Calculated properties

1. rhombohedral Ca4I3Cl5 (#146): r2SCAN, static, by perturbation theory powder-averaged static SHG coefficient 1.88 pm/V, maximum co-polarised NLO coefficient d in the static limit 2.49 pm/V
2. tetragonal Tl2SbF5 (#99): r2SCAN, static, by perturbation theory powder-averaged static SHG coefficient 2.13 pm/V, maximum co-polarised NLO coefficient d in the static limit 2.49 pm/V
3. rhombohedral K2NbVO6 (#160): r2SCAN, static, by perturbation theory powder-averaged static SHG coefficient 21.18 pm/V, maximum co-polarised NLO coefficient d in the static limit 27.23 pm/V
4. RbMoO3F (Cm): r2SCAN, static, by perturbation theory powder-averaged static SHG coefficient 12.90 pm/V, maximum co-polarised NLO coefficient d in the static limit 20.93 pm/V
5. orthorhombic RbNbB2O6 (#31): r2SCAN, static, by perturbation theory powder-averaged static SHG coefficient 0.71 pm/V, maximum co-polarised NLO coefficient d in the static limit 1.09 pm/V
6. LiCdBS3 (Cc): r2SCAN, static, by perturbation theory powder-averaged static SHG coefficient 11.61 pm/V, maximum co-polarised NLO coefficient d in the static limit 17.06 pm/V
7. PbTiO3 (R3m): r2SCAN, static, by perturbation theory powder-averaged static SHG coefficient 16.10 pm/V, maximum co-polarised NLO coefficient d in the static limit 27.58 pm/V
8. RbMoO3Cl (Cm): r2SCAN, static, by perturbation theory powder-averaged static SHG coefficient 9.66 pm/V, maximum co-polarised NLO coefficient d in the static limit 14.29 pm/V